Ru(PF3)5(a) → Ru(PF3)4(a) + PF3(a) on Ru(0001) precovered with 5.7 × 10¹⁴ NH/cm², 1.59 nm² cell; RPBE//rev-vdW-DF2 (remark: only an estimate, as no saddle converged); transition-state energy referenced to the vapour-phase reactant: 1.74 eV
reaction Ni(iPr-amd)2* → Ni(iPr-amd)* + iPr-amd* on Al/Ni-terminated NiAl(110) precovered with 8.5 H per nm², 1.64 nm² cell, iPr-amd: N,N'-diisopropylacetamidinate; optB88-vdW//rev-vdW-DF2 (remark: the same calculation in rev-vdW-DF2 missed its lab check on clean surfaces' barriers; the barrier may be far too high, as the path may not begin at the reactant's lowest pose; the surface itself rearranges; any barrier to entering the layer is left out; DFT didn't follow the whole path); transition-state energy referenced to the vapour-phase reactant: -1.41 eV
reaction Cu(hfac)(cod)* → Cu(CF3C(O)CC(CF3)O)(cod)* + H* on Al-terminated θ-CuAl2(001) precovered with 3.8 C2H5 per nm², 1.83 nm² cell, cod: 1,5-cyclooctadiene, hfac: hexafluoroacetylacetonate; r2SCAN+rVV10//rev-vdW-DF2 (remark: the same calculation in rev-vdW-DF2 missed its lab check on clean surfaces' barriers; the surface itself rearranges; the layer rearranges into a higher form than its reference, and a lower one may exist); transition-state energy referenced to the vapour-phase reactant: -0.58 eV
MoO2I2(ads) → MoOI2(ads) + O(ads) on Mo(110) at a CO precoverage of 10.7 nm⁻², 1.12 nm² cell; rev-vdW-DF2 (remark: this method missed its lab check on clean surfaces' barriers; the saddle has no imaginary mode on a rigid slab); transition-state energy referenced to the vapour-phase reactant: -1.04 eV; transition-state destabilization relative to the clean surface, both energies referenced to the gas (positive = less stable): 4.82 eV
the reaction Ir(hfac)(CO)2* → Ir(CF3C(O)CC(CF3)O)(CO)2* + H* on Ir(111) precovered with 5.6 CO per nm², 1.61 nm² cell, hfac: hexafluoroacetylacetonate; RPBE//rev-vdW-DF2; transition-state energy referenced to the vapour-phase reactant: 3.08 eV
cleavage of SiH3N(CH3)2* into SiH2N(CH3)2* + H* on a CoSi2(111) slab terminated by Si and pre-covered by 1.8 PF3 per nm², 1.12 nm² cell; rev-vdW-DF2 (remark: this method missed its lab check on clean surfaces' barriers; any barrier to entering the layer is left out); transition-state energy referenced to the vapour-phase reactant: -0.42 eV
Cl loss from adsorbed RhCl3 to give RhCl2* and Cl* on the Al/Rh termination of RhAl(110) after preadsorption of 11.9 H atoms nm⁻², 1.01 nm² cell; RPBE//rev-vdW-DF2 (remark: any barrier to entering the layer is left out); transition-state energy referenced to the vapour-phase reactant: -2.55 eV
reaction Si2Cl6* → 2 SiCl3* on Si-terminated TaSi2(10-12) precovered with 17.7 Ta per nm², 1.53 nm² cell; optB88-vdW//rev-vdW-DF2 (remark: the same calculation in rev-vdW-DF2 missed its lab check on clean surfaces' barriers; the layer has a lower arrangement that the search missed; only an estimate, as no saddle converged; a reactant or product has no intact minimum); transition-state energy referenced to the vapour-phase reactant: -1.91 eV
reaction Rh(C2H4)2(Cp)* → Rh(cyclo[CCHCHCHCH])(C2H4)2* + H* on Rh(211) precovered with 7.3 CO per nm², 1.78 nm² cell; RPBE//rev-vdW-DF2; transition-state energy referenced to the vapour-phase reactant: 3.20 eV
reaction Al(EtCp)I2* → AlI2* + (EtCp)* on Al-terminated Ni2Al3(10-11); r2SCAN+rVV10//rev-vdW-DF2 (remark: the same calculation in rev-vdW-DF2 missed its lab check); transition-state energy referenced to the vapour-phase reactant: -2.47 eV
cleavage of SiH3CH3* into SiH2CH3* + H* on a Mo3Si(110) slab terminated by Si and pre-covered by 7.4 CH3 per nm², 1.35 nm² cell; optB88-vdW//rev-vdW-DF2 (remark: the same calculation in rev-vdW-DF2 missed its lab check on clean surfaces' barriers; the layer has a lower arrangement that the search missed; the layer rearranges into a higher form than its reference, and a lower one may exist; any barrier to entering the layer is left out); transition-state energy referenced to the vapour-phase reactant: 0.11 eV
reaction Pt(CH3)2(CO)2* → Pt(CH3)(CO)2* + CH3* on Si-terminated PtSi(011) (axes b < a < c) precovered with 2.5 H per nm², 1.58 nm² cell; rev-vdW-DF2 (remark: this method missed its lab check on clean surfaces' barriers); transition-state energy referenced to the vapour-phase reactant: -1.16 eV; transition-state destabilization relative to the clean surface, both energies referenced to the gas (positive = less stable): -0.11 eV
dissociation of adsorbed Si3H8 into adsorbed SiH3SiH2SiH2 and H on Br-covered, Si-terminated tetragonal MoSi2(112) (6.5 Br nm⁻²), 1.24 nm² cell; r2SCAN+rVV10//rev-vdW-DF2 (remark: the same calculation in rev-vdW-DF2 missed its lab check on clean surfaces' barriers; the layer has a lower arrangement that the search missed; the surface itself rearranges; the layer rearranges into a higher form than its reference, and a lower one may exist); transition-state energy referenced to the vapour-phase reactant: 0.61 eV
splitting of SiH3N(CH3)2* into N(CH3)2* and SiH3* on the silicon-terminated (10-12) face of NbSi2 already carrying 9.1 adsorbed chlorine atoms per square nanometer, 1.53 nm² cell; rev-vdW-DF2 (remark: this method missed its lab check on clean surfaces' barriers; the layer has a lower arrangement that the search missed; the surface itself rearranges; the layer rearranges into a higher form than its reference, and a lower one may exist; the search may have missed a lower arrangement of the layer; may include a further rebuilding of the surface); transition-state energy referenced to the vapour-phase reactant: 0.68 eV
reaction Ti(CH3)2Cp2* → Ti(CH2)(CH3)Cp2* + H* on N/Ti-terminated TiN(100); RPBE//rev-vdW-DF2; transition-state energy referenced to the vapour-phase reactant: 1.83 eV
reaction Si3H8* → SiH3SiH2* + SiH3* on Ni-terminated δ-Ni2Si(100) (axes b < a < c) precovered with 5.7 Cl per nm², 1.05 nm² cell; rev-vdW-DF2 (remark: this method missed its lab check on clean surfaces' barriers; only an estimate, as no saddle converged); transition-state energy referenced to the vapour-phase reactant: -0.78 eV